amorphous gallium-zinc oxide (5:1 Ga:Zn), Ga atom (bonded to 4 O; 1.56 Å from the defect) at an O vacancy (charge +2; the missing O was bonded to 3 Ga; nearest metals Ga at 1.6 Å, Ga at 2.2 Å, Ga at 2.6 Å, Ga at 3.3 Å and Ga at 3.4 Å) | r2SCAN meta-GGA (remark: not checked against measurements; a learned potential made the glass; includes a lasting rearrangement of the glass; without the cell's charged background, about 0.2 eV higher per unit of positive charge; with the core hole its sign may differ) | ΔE_B(Ga 1s, initial state) with respect to the pristine-film Ga average -0.17 eV | initial-state Ga 1s core-level binding energy shift relative to the same atom in the defect-free structure -0.31 eV
amorphous gallium-zinc oxide (1:2 Ga:Zn), Ga atom (bonded to 4 O; 3.35 Å from the defect) at an O vacancy holding one H (charge -1; as H on metal; the missing O was bonded to 1 Ga and 3 Zn; nearest metals Ga at 1.8 Å, Zn at 2.1 Å, Zn at 2.2 Å, Zn at 2.8 Å and Zn at 3.2 Å) | r2SCAN meta-GGA (remark: not checked against measurements; a learned potential made the glass; metals trap two of the electrons, and in HSE06 such forms are almost never as stable as charge +1; without the cell's charged background, about 0.2 eV higher per unit of positive charge; with the core hole its sign may differ) | ΔE_B(Ga 1s, initial state) with respect to the pristine-film Ga average 0.15 eV | initial-state Ga 1s core-level binding energy shift relative to the same atom in the defect-free structure 0.35 eV
Ga₂O₃ in the amorphous state, Ga atom (bonded to 5 O; 3.06 Å from the defect) at interstitial H (charge +1; as a hydroxyl; nearest metals Ga at 2.3 Å, Ga at 2.3 Å, Ga at 2.5 Å, Ga at 2.5 Å and Ga at 3.1 Å) | r2SCAN meta-GGA (remark: not checked against measurements; a learned potential made the glass; without the cell's charged background, about 0.2 eV higher per unit of positive charge; with the core hole its sign may differ) | ΔE_B(Ga 1s, initial state) with respect to the pristine-film Ga average -0.20 eV | initial-state Ga 1s core-level binding energy shift relative to the same atom in the defect-free structure 0.03 eV
amorphous In-Ga-Zn oxide (In:Ga:Zn = 1:2:1), Ga atom (bonded to 4 O; 3.50 Å from the defect) at interstitial H (charge -1; as H on metal; nearest metals Ga at 1.6 Å, Ga at 2.7 Å, Zn at 2.7 Å, Zn at 3.0 Å and Zn at 3.3 Å) | r2SCAN meta-GGA (remark: not checked against measurements; a learned potential made the glass; usually not the lowest form at this charge; without the cell's charged background, about 0.2 eV higher per unit of positive charge; with the core hole its sign may differ) | ΔE_B(Ga 1s, initial state) with respect to the pristine-film Ga average 0.22 eV | initial-state Ga 1s core-level binding energy shift relative to the same atom in the defect-free structure -0.34 eV
amorphous gallium-zinc oxide (1:1 Ga:Zn), Ga atom (with a share of the trapped electrons; neighbours O at 1.94, 1.95, 2.03 and 2.05 Å; nearest metal Ga at 2.47 Å; 2.64 Å from the defect) at interstitial H (charge -1; as a hydroxyl; nearest metals Zn at 2.4 Å, Zn at 2.5 Å, Ga at 2.6 Å, Zn at 2.7 Å and Ga at 2.9 Å) | r2SCAN meta-GGA (remark: not checked against measurements; a learned potential made the glass; metals trap two of the electrons; without the cell's charged background, about 0.2 eV higher per unit of positive charge; with the core hole its sign may differ) | ΔE_B(Ga 1s, initial state) with respect to the pristine-film Ga average 0.01 eV | initial-state Ga 1s core-level binding energy shift relative to the same atom in the defect-free structure -0.10 eV
a-InGaZnO (In:Ga:Zn = 1:3:2), Ga atom (bonded to 4 O; 3.35 Å from the defect) at interstitial H (charge +1; as a hydroxyl; nearest metals Ga at 2.3 Å, Zn at 2.4 Å, Zn at 2.4 Å, Ga at 2.7 Å and Zn at 2.7 Å) | r2SCAN meta-GGA (remark: not checked against measurements; a learned potential made the glass; without the cell's charged background, about 0.2 eV higher per unit of positive charge; with the core hole its sign may differ) | ΔE_B(Ga 1s, initial state) with respect to the pristine-film Ga average -0.17 eV | initial-state Ga 1s core-level binding energy shift relative to the same atom in the defect-free structure -0.09 eV
amorphous indium-gallium oxide (1:1 In:Ga), Ga atom (bonded to 5 O; to 6 O without the defect; 2.24 Å from the defect) at an O vacancy with one H 3.2 Å away (charge -1; as H on metal; the missing O was bonded to 1 In and 2 Ga; the metals nearest to the vacant site are In at 1.7 Å, Ga at 1.7 Å, Ga at 2.2 Å, Ga at 2.6 Å and Ga at 3.5 Å) | r2SCAN meta-GGA (remark: not checked against measurements; a learned potential made the glass; metals trap two of the electrons, and in HSE06 such forms are almost never as stable as charge +1; includes a lasting rearrangement of the glass; without the cell's charged background, about 0.2 eV higher per unit of positive charge; with the core hole its sign may differ) | ΔE_B(Ga 1s, initial state) with respect to the pristine-film Ga average 0.34 eV | initial-state Ga 1s core-level binding energy shift relative to the same atom in the defect-free structure 0.43 eV
amorphous In-Ga oxide (In:Ga = 1:2), Ga atom (with a share of the trapped electrons; neighbours O at 1.85, 1.88 and 1.88 Å; nearest metal In at 2.54 Å; 2.83 Å from the defect) at an O vacancy holding one H (charge -1; as H on metal; the missing O was bonded to 3 In and 1 Ga; nearest metals Ga at 1.8 Å, In at 2.2 Å, In at 2.4 Å, In at 2.7 Å and Ga at 2.8 Å) | r2SCAN meta-GGA (remark: not checked against measurements; a learned potential made the glass; metals trap two of the electrons, and in HSE06 such forms are almost never as stable as charge +1; includes a lasting rearrangement of the glass; without the cell's charged background, about 0.2 eV higher per unit of positive charge; with the core hole its sign may differ) | ΔE_B(Ga 1s, initial state) with respect to the pristine-film Ga average -0.24 eV | initial-state Ga 1s core-level binding energy shift relative to the same atom in the defect-free structure -0.14 eV
amorphous indium-gallium oxide (1:5 In:Ga), Ga atom (bonded to 4 O; 2.38 Å from the defect) at an O vacancy (charge +2; the missing O was bonded to 3 Ga; nearest metals Ga at 2.1 Å, Ga at 2.4 Å, Ga at 3.0 Å, Ga at 3.1 Å and Ga at 3.6 Å) | r2SCAN meta-GGA (remark: not checked against measurements; a learned potential made the glass; includes a lasting rearrangement of the glass; without the cell's charged background, about 0.2 eV higher per unit of positive charge; with the core hole its sign may differ) | ΔE_B(Ga 1s, initial state) with respect to the pristine-film Ga average 0.29 eV | initial-state Ga 1s core-level binding energy shift relative to the same atom in the defect-free structure -0.09 eV
InGaZnO₄ in the amorphous state, Ga atom (bonded to 4 O; 3.92 Å from the defect) at an O vacancy with one H 4.0 Å away (charge -1; as H on metal; the missing O was bonded to 1 In, 1 Ga and 1 Zn; the metals nearest to the vacant site are Ga at 1.4 Å, In at 1.7 Å, Zn at 2.2 Å, Zn at 3.3 Å and In at 3.5 Å) | r2SCAN meta-GGA (remark: not checked against measurements; a learned potential made the glass; metals trap two of the electrons, and in HSE06 such forms are almost never as stable as charge +1; without the cell's charged background, about 0.2 eV higher per unit of positive charge; with the core hole its sign may differ) | ΔE_B(Ga 1s, initial state) with respect to the pristine-film Ga average 0.16 eV | initial-state Ga 1s core-level binding energy shift relative to the same atom in the defect-free structure 0.07 eV
amorphous gallium-zinc oxide (2:1 Ga:Zn), Ga atom (with a share of the trapped electrons; neighbours O at 1.85, 1.94 and 1.99 Å; nearest metal Ga at 2.38 Å; 2.45 Å from the defect) at interstitial H (charge -1; as a hydroxyl; nearest metals Ga at 2.4 Å, Zn at 2.5 Å, Ga at 2.7 Å, Zn at 2.8 Å and Ga at 2.9 Å) | r2SCAN meta-GGA (remark: not checked against measurements; a learned potential made the glass; metals trap two of the electrons; includes a lasting rearrangement of the glass; without the cell's charged background, about 0.2 eV higher per unit of positive charge; with the core hole its sign may differ) | ΔE_B(Ga 1s, initial state) with respect to the pristine-film Ga average 0.08 eV | initial-state Ga 1s core-level binding energy shift relative to the same atom in the defect-free structure 0.16 eV
a-InGaZnO (In:Ga:Zn = 1:3:6), Ga atom (with a share of the trapped electrons; neighbours O at 1.89, 1.92 and 1.93 Å; nearest metal Zn at 2.37 Å; 3.08 Å from the defect) at an O vacancy holding one H (charge -1; as H on metal; the missing O was bonded to 2 Ga and 2 Zn; nearest metals Zn at 1.8 Å, Zn at 2.2 Å, Ga at 2.7 Å, Ga at 3.1 Å and Ga at 3.4 Å) | r2SCAN meta-GGA (remark: not checked against measurements; a learned potential made the glass; it may ionize in a larger cell; metals trap two of the electrons, and in HSE06 such forms are almost never as stable as charge +1; without the cell's charged background, about 0.2 eV higher per unit of positive charge; with the core hole its sign may differ) | ΔE_B(Ga 1s, initial state) with respect to the pristine-film Ga average -0.21 eV | initial-state Ga 1s core-level binding energy shift relative to the same atom in the defect-free structure -0.72 eV
a-InGaZnO (In:Ga:Zn = 3:1:1), Ga atom (bonded to 5 O; 3.85 Å from the defect) at an O vacancy holding two H (charge 0; as two H on metals; the missing O was bonded to 4 In; nearest metals In at 2.1 Å, In at 2.2 Å, In at 2.4 Å, In at 2.6 Å and In at 3.8 Å) | r2SCAN meta-GGA (remark: not checked against measurements; a learned potential made the glass; the structure isn't a minimum in HSE06; with the core hole its sign may differ) | ΔE_B(Ga 1s, initial state) with respect to the pristine-film Ga average -0.04 eV | initial-state Ga 1s core-level binding energy shift relative to the same atom in the defect-free structure -0.07 eV
a-InGaZnO (In:Ga:Zn = 1:4:1), Ga atom (bonded to 4 O; 3.21 Å from the defect) at an O vacancy holding two H (charge +2; as one H on metal and a hydroxyl; the missing O was bonded to 1 In, 1 Ga and 1 Zn; nearest metals Ga at 2.0 Å, In at 2.2 Å, Zn at 2.2 Å, Ga at 3.2 Å and Ga at 3.8 Å) | r2SCAN meta-GGA (remark: not checked against measurements; a learned potential made the glass; without the cell's charged background, about 0.2 eV higher per unit of positive charge; with the core hole its sign may differ) | ΔE_B(Ga 1s, initial state) with respect to the pristine-film Ga average -0.07 eV | initial-state Ga 1s core-level binding energy shift relative to the same atom in the defect-free structure 0.18 eV
a-InGaZnO (In:Ga:Zn = 1:1:4), Ga atom (bonded to 4 O; 2.22 Å from the defect) at interstitial H (charge -1; as H on metal; nearest metals Zn at 1.6 Å, Ga at 2.2 Å, Ga at 2.6 Å, Ga at 3.0 Å and Zn at 3.1 Å) | r2SCAN meta-GGA (remark: not checked against measurements; a learned potential made the glass; usually not the lowest form at this charge; includes a lasting rearrangement of the glass; without the cell's charged background, about 0.2 eV higher per unit of positive charge; with the core hole its sign may differ) | ΔE_B(Ga 1s, initial state) with respect to the pristine-film Ga average -0.08 eV | initial-state Ga 1s core-level binding energy shift relative to the same atom in the defect-free structure -0.12 eV
amorphous indium-gallium oxide (2:1 In:Ga), Ga atom (bonded to 4 O; 3.17 Å from the defect) at interstitial H (charge -1; as H on metal; nearest metals Ga at 1.6 Å, In at 2.5 Å, In at 2.8 Å, In at 3.0 Å and Ga at 3.2 Å) | r2SCAN meta-GGA (remark: not checked against measurements; a learned potential made the glass; usually not the lowest form at this charge; without the cell's charged background, about 0.2 eV higher per unit of positive charge; with the core hole its sign may differ) | ΔE_B(Ga 1s, initial state) with respect to the pristine-film Ga average 0.02 eV | initial-state Ga 1s core-level binding energy shift relative to the same atom in the defect-free structure -0.30 eV